According to LAK + Landauer transport, the (21-31) twin boundary in hcp ruthenium containing nickel impurities (substituting for Ru, 1.07 solute atoms per nm²) (remark: the same calculation in r2SCAN missed its lab check on pure metals' clean boundaries; may not be converged) has a solute-induced increase in specific grain boundary resistance of 0.020 fΩ m², a Sharvin-corrected specific resistance of 0.799 fΩ m², an average electron reflection coefficient of 54.8 % and a Landauer conductance per unit area of 0.6867 ×10¹⁵ S/m².
According to HSE06 on r²SCAN geometries, a Zn atom (bonded to 4 O; 3.83 Å from the defect) at interstitial H (charge -1; as H on metal; nearest metals Zn at 1.6 Å, In at 1.9 Å, Ga at 2.5 Å, Ga at 3.0 Å and Ga at 3.4 Å) in amorphous oxide with a metal composition of In:Ga:Zn = 1:1:2 (remark: such values missed their lab check; a learned potential made the glass; usually not the lowest form at this charge; includes a lasting rearrangement of the glass) has a C_Q(⁶⁷Zn) of -9.5 MHz.
According to r²SCAN ΔSCF on r²SCAN+rVV10 geometries, an N atom (in C10H31N5Ta; bonded to 2 C and Ta; one of 4 alike) of reacted Ta(NMe2)5 (turned into C10H31N5Ta (with H from the slab, on O)) on amorphous Al2O3 with 7.2 OH per nm² (coverage 0.45 per nm²) (remark: not checked against measurements; one small patch, and a learned potential made the glass; the surface is metastable, as it has a lower form; other products may be lower) has a N 1s BE shift, ref. N bonded to 2 C and Ta in gaseous Ta(NMe2)5, averaged over 5 such atoms of 0.02 eV, a N 1s ΔEi, initial-state part, relative to N bonded to 2 C and Ta in gaseous Ta(NMe2)5, averaged over 5 such atoms of 0.68 eV and a core-hole screening contribution to the nitrogen 1s shift relative to N bonded to 2 C and Ta in gaseous Ta(NMe2)5, mean of 5 such atoms of -0.66 eV.
At the r²SCAN on HSE06 geometries level, Nb substituting for Zr adjacent to Y substituting for Zr in monoclinic ZrO2 [P21/c] (charge -1, spin 1/2, about C1 symmetry, nucleus: O with 3 Zr at 2.12 to 2.29 Å and 1 Nb at 2.20 Å, 2.2 Å from the atom with the most spin) (remark: the sign means little, as η is near 1) shows a ¹⁷O quadrupolar coupling constant CQ of -1.21 MHz.
At the r2SCAN meta-GGA level, layered hexagonal (held flat) GaN with Mg on 16.7% of the cation sites and Hf on 16.7% of the cation sites (clamped to the wurtzite phase's (0001) plane at 0% biaxial strain, one quasi-random Ga32Mg8Hf8N48 cell) (remark: not checked against measurements) shows an a-axis lattice parameter of 3.285 Å and a c-axis length of 4.917 Å.
According to ωB97M-V/SMD//B3LYP-D4, the reaction intermediate of Si–C bond cleavage by NH2O⁻ ions in water for Si(OSiH3)2(OH)-CH3, a molecular cluster representing low-k SiCOH (3 further explicit waters, etchant at 1 mol/L, associative path; at this point: adduct) has a Wiberg bond index (WBI) for the Si-C bond to the departing group of 0.70, an IAO partial charge of the central Si of 1.69 e and an IAO charge on the leaving C of -0.89 e.
According to DFT (PBEsol), Pd4/MoS2 monolayer, freestanding, with 1 in 16 top S atoms vacant (lowest form found, unreacted with the surface) (remark: the same calculation in r2SCAN+rVV10 missed its lab check; each separated part has a vacancy of its own; the flat form isn't level) has an energy gain per atom on clustering of isolated adatoms (positive if clustering is favourable) of -1.12 eV, a detachment energy of one atom to an isolated adatom of -1.25 eV and a dissociation energy into adsorbed 2-atom and 2-atom clusters of -1.01 eV.
According to PBE0-D3(BJ) on r²SCAN+rVV10 geometries, the reaction Si-O + HBr → Si-Br + H-O of one molecule with one Si-O bond in amorphous silicon oxycarbide with 9% C and no H (modelled as Si42C10O64) (at one 1.66 Å bond picked as typical, with the attacked Si bonded to 3 O and 1 C, and the leaving O to 2 Si at an angle of 129° to the bond) (remark: the glass is a bond-switching model) has a computed Eg(Γ) before the molecule arrives of 7.16 eV and a computed reactant-state energy gap of the cell at the Gamma point (molecule alongside) of 6.87 eV.